Within SevenNet-0 (machine-learned potential), AuGaSe2 (P42/m) is found to have a lowest optical phonon frequency at Γ (imaginary shown as negative) of 31.53 1/cm. Within DFT (PBEsol), CaCo4In6 (I-42m) is found to have a lowest optical phonon frequency at Γ (imaginary shown as negative) of 46.51 1/cm. Within MACE-MPA-0+D3(BJ) (machine-learned potential), Al4NP3 (R3m, no. 160) is found to have a lowest optical phonon frequency at Γ (imaginary shown as negative) of 81.98 1/cm. BaAgSi (P2_13, no. 198) was studied in DFT (PBEsol), where its lowest optical phonon frequency at Γ (imaginary shown as negative) equals 60.59 1/cm. MgSc4Ag5 (P4/mmm, no. 123) was studied in PET-OMat-S (machine-learned potential), where its lowest optical phonon frequency at Γ (imaginary shown as negative) equals 43.83 1/cm. Sc2Zn2Sn (P4/mbm, no. 127) was studied in DFT (PBEsol), where its lowest optical phonon frequency at Γ (imaginary shown as negative) equals 67.59 1/cm. Ru2Co2NiSi10 (C2/m, no. 12) was studied in PET-OMat-S (machine-learned potential), where its lowest optical phonon frequency at Γ (imaginary shown as negative) equals 105.0 1/cm. Within DFT (PBEsol), BaPd2Au4 (I4/mmm, no. 139) is found to have a lowest optical phonon frequency at Γ (imaginary shown as negative) of 48.18 1/cm. Within PET-OMAD-S (machine-learned potential), ScAl2Si2 (P-3m1) is found to have a lowest optical phonon frequency at Γ (imaginary shown as negative) of 159.2 1/cm. CrCu8 (I4/mmm, no. 139) was studied in DFT (PBEsol), where its lowest optical phonon frequency at Γ (imaginary shown as negative) equals 138.2 1/cm. Within MACE-MPA-0+D3(BJ) (machine-learned potential), InGa4P5 (R3m) is found to have a lowest optical phonon frequency at Γ (imaginary shown as negative) of 46.59 1/cm. CaPd2GaGe (P4/nmm, no. 129) was studied in PET-OMAD-S (machine-learned potential), where its lowest optical phonon frequency at Γ (imaginary shown as negative) equals 50.21 1/cm.